Crystal	System	Theory	Remark	Result
pristine TiN(100)	reaction RuCp2 → C10H9Ru* + H* (by C-H scission, on the surface's metal atoms; RuCp2 = bis(cyclopentadienyl)ruthenium), at a gas pressure of 10 Pa, in a 1.16 nm² simulation cell	transition-state theory on optB88-vdW//r²SCAN+rVV10	r2SCAN+rVV10 missed its lab check on sticking probabilities; a structure isn't fully relaxed; assumes that the H is carried off	log10 of the site-normalised net rate (s⁻¹) at 150 °C, parallel reactions not considered -6.7; log10 of the site-normalised net rate (s⁻¹) at 250 °C, parallel reactions not considered -5.4; log10 of the site-normalised net rate (s⁻¹) at 350 °C, parallel reactions not considered -4.4; log10 of the site-normalised net rate (s⁻¹) at 450 °C, parallel reactions not considered -3.7
gaseous RuClBr2⁺	triplet, cation of: dibromochlororuthenium	PBE0-D3(BJ)//ωB97X-D3(BJ)	the singlet is spin-contaminated, so the true gap is probably about twice this; a ground state's spin is unsure	singlet energy relative to the triplet (without ZPE) 0.36 eV
CCHCHCCCHC* on Ir(211)	-	r²SCAN+rVV10//rev-vdW-DF2	the same calculation in rev-vdW-DF2 missed its lab check	formation energy w.r.t. CH₄(g) + H₂(g) 8.17 eV
one K atom on a free-standing 1H-MoS₂ monolayer with a top-bottom S vacancy pair at the closest possible separation	-	r²SCAN+rVV10	not checked against measurements	cross-layer diffusion barrier starting at the landing site 7.79 eV